DFT results

Compound; System; Functional; Remark; Result
the reaction CH3NC(CH3)NC* → CH2NC(CH3)NC* + H* on Ru(0001); -; harmonic transition-state theory on RPBE//rev-vdW-DF2; -; "log10 of the forward rate coefficient in s⁻¹ at 200 °C 8.5; log10 of the forward rate coefficient in s⁻¹ at 300 °C 9.3; log10 of the forward rate coefficient in s⁻¹ at 400 °C 9.8; common logarithm of the rate constant of the back reaction in s⁻¹ per site, at 300 °C and unit coverages 6.7"
MoI(ads) + H(ads) → Mo(ads) + HI(ads) on Si-terminated tetragonal MoSi₂(112); -; harmonic transition-state theory on r²SCAN+rVV10//rev-vdW-DF2; the same calculation in rev-vdW-DF2 missed its lab check on barriers; "log10 of the site-normalized forward rate constant in s⁻¹ at unit coverages, 200 °C -15.4; log10 of the site-normalized forward rate constant in s⁻¹ at unit coverages, 300 °C -10.5; log10 of the site-normalized forward rate constant in s⁻¹ at unit coverages, 400 °C -7.0; common logarithm of the rate constant of the back reaction in s⁻¹ per site, at 300 °C and unit coverages 12.4"
the reaction BF* → B* + F* on Mo(321); -; harmonic transition-state theory on rev-vdW-DF2; this method missed its lab check on barriers; "log10 of the forward rate coefficient in s⁻¹ at 200 °C 5.9; log10 of the forward rate coefficient in s⁻¹ at 300 °C 7.0; log10 of the forward rate coefficient in s⁻¹ at 400 °C 7.9; common logarithm of the rate constant of the back reaction in s⁻¹ per site, at 300 °C and unit coverages 3.4"
loss of one H atom from adsorbed Rh(CH₂CHCH₂) to the Rh(211) surface, leaving Rh(CH₂CHCH)* and H*; -; harmonic transition-state theory on r²SCAN+rVV10//rev-vdW-DF2; "the same calculation in rev-vdW-DF2 missed its lab check on barriers; the slab's lower magnetic state isn't used"; "log10 of the forward rate coefficient in s⁻¹ at 200 °C 8.9; log10 of the forward rate coefficient in s⁻¹ at 300 °C 9.6; log10 of the forward rate coefficient in s⁻¹ at 400 °C 10.1; common logarithm of the rate constant of the back reaction in s⁻¹ per site, at 300 °C and unit coverages 8.1"
reaction cyclo[C(CH2CH3)CH2CH2CHCH]* → EtCpH* + H* on Ir(111); EtCpH: 1-ethylcyclopentadiene; harmonic transition-state theory on optB88-vdW//rev-vdW-DF2; the same calculation in rev-vdW-DF2 missed its lab check on barriers; "log10 of the forward rate coefficient in s⁻¹ at 200 °C 9.3; log10 of the forward rate coefficient in s⁻¹ at 300 °C 9.9; log10 of the forward rate coefficient in s⁻¹ at 400 °C 10.3; common logarithm of the rate constant of the back reaction in s⁻¹ per site, at 300 °C and unit coverages 5.3"